DFT results

Q: What does r2SCAN give for NiPt₅Zn₂ in No. 55?
A: The electrons per atom (filled shells, Ni 3d) is 8.7, the band centre from the Fermi level (filled shells, Ni 3d) is -1.94 eV, the electrons per atom (filled shells, Pt 5d) is 9.1, the band centre from the Fermi level (filled shells, Pt 5d) is -3.29 eV, the electrons per atom (filled shells, Zn 3d) is 10 and the band centre from the Fermi level (filled shells, Zn 3d) is -7.15 eV.

Q: What does r²SCAN shifted to the HSE06 gap give for K₃PbCd₂F₉ in No. 164?
A: The onset of direct absorption at 1 per μm is 5.36 eV, the theoretical onset above band gap is 0.66 eV, the onset of direct absorption at 10 per μm is 5.37 eV, the direct absorption at 589 nm is 0.00 per μm and the efficiency of an ideal solar cell 0.5 μm thick by direct absorption is 0.0 %.